DFT results

[r2SCAN meta-GGA] Be2Zn4Se4STe (P1): energy of formation = -0.79 eV per atom
[HSE06 hybrid DFT] La2Al2Te (R-3m, #166) (remark: without LO-TO splitting): top optical phonon = 385 cm⁻¹
[PBEsol+SOC] Fe3NiB2 (Fmm2): computed band gap = 0.00 eV
[PBEsol+DMFT] Mo2SSeTe2 (P3m1): largest lasting moment of a d shell in the paramagnet = 0.061 μB, largest instantaneous moment of a d shell = 1.763 μB, mass enhancement of the quasiparticles = 1.075